Computed values

PBEsol predicts that a single Co adatom on 1 ML pseudomorphic Cu/Ir(111) (remark: the same calculation in r2SCAN+rVV10 missed its lab check on metal adatoms; the added element's arrangement is assumed) has an adsorption energy referenced to the isolated gas-phase atom (negative if bound) of -3.661 eV.
DD-PBE0 on HSE06 geometries predicts that the Zr_Si-K_i complex in α-quartz silica [P3_221] (charge 0, spin 1/2, about C1 symmetry, nucleus: O with 1 Si at 1.58 Å and 1 Zr at 2.00 Å, 2.0 Å from the atom with the most spin) (remark: this charge is never the stable one) has a ¹⁷O A_iso of -6.13 MHz, an electron–nuclear dipolar coupling constant T for ¹⁷O (A∥ = A_iso + 2T) of -1.89 MHz, a quadrupolar coupling constant χ of oxygen-17 of -2.74 MHz and an integrated spin magnetization in the atom's Voronoi volume of 0.039 electrons.